First-principles data

With GW (G0W0@PBE), we obtain for HfZrO4 (Pc) a calculated E_g (direct) of 5.429 eV.

Calculations on a sheet of Sb2STe2 with r²SCAN yield a calculated E_g (direct) of 0.965 eV.

Calculations on TaVO5 (Pm) (P = 5 GPa) with r²SCAN yield a calculated E_g (direct) of 1.563 eV.

Calculations on AuTlI4 (P21/c) (+1.5% (001) biaxial strain, out-of-plane dimension fixed) with LDA (remark: doubtful: the gap is so narrow that the bands may be crossed or inverted) yield a calculated E_g (direct) of 0.048 eV.

With HSE, we obtain for cubic diamond (carbon) a calculated E_g (direct) of 7.014 eV. Experiment gives C (Fd-3m) a smallest direct gap of 7.12 eV (diamond, single crystal, 133 K, reflectance).

Calculations on a sheet of ZnAl2Se4 (on the lattice of ZnAl2S4) with GGA-PBE yield a calculated E_g (direct) of 1.145 eV.

Calculations on a sheet of BiSbSTe2 with PBE+SOC yield a calculated E_g (direct) of 0.638 eV.

With GGA-PBE, we obtain for diamond cubic Si (Fd-3m) a calculated E_g (direct) of 2.553 eV. In the lab, it shows a smallest direct gap of 3.4 eV (diamond, approximate).